* Fe2 Gd1 Si2 in I4/mmm, No. 139: r²SCAN G 75 GPa, E 187 GPa
* ZB GaAs: strained cells' stresses (r²SCAN+rVV10) longitudinal elastic constant supplied to AMSET 139 GPa
* O8 Se2 Sn1 in C2/c, No. 15: r²SCAN+rVV10 κ$_L$ along a at 300 K (BTE, r2SCAN) 2.24 W/mK, b-axis κ$_l$ at T = 300 K obtained by solving the BTE with the r²SCAN functional 1.21 W/mK, κ$_{ph}$ ∥ c (300 K, BTE, r2SCAN) 3.58 W/mK, phonon MFP at 50% of cumulative κ$_L$ at 300 K from the Boltzmann transport equation with r2SCAN 18.5 nm, average lattice thermal conductivity κ$_L$ at 300 K without isotope scattering (Boltzmann transport equation, r2SCAN) 1.91 W/mK, 4ph scattering rate Γ$_{4ph}$ normalised by the total rate for heat-carrying modes at 300 K (BTE with r2SCAN force constants) 17.5 %
* As3 In5 Sn1 Te1 in P1, No. 1: HSE calculated minimum vertical gap between the valence and conduction bands 0.30 eV
* Ca4 In1 Rh1 in P-1, No. 2, non-spin-polarized: r²SCAN B$_0$ 30 GPa
* MgHgZn2S4 in I-42m, wavelength: 355, thickness: 2000, diameter: 50, bias: 3, gap: HSE06, bands: semilocal, hole mobility: 130: a device simulation on DFT inputs (remark: with an input set by hand) hole mobility in the photodiode 130.0 cm² V⁻¹ s⁻¹
* Cu1 Ga1 Te4 Zn2 in I-42m, No. 121: DD-r²SCANH with spin-orbit coupling calculated band-gap energy 1.56 eV
* Al4 Co3 in R-3m, No. 166: r²SCAN crystal density 5.32 g/cc, E$_{compound}$ − E$_{competing}$ phases 99 meV per atom, energy of cohesion 4.47 eV/atom, D(E$_F$) 0.66 per eV per atom